At the DFT (PBEsol) level, AgGaOS (R3m) shows a ΔE_f of -0.64 eV atom⁻¹.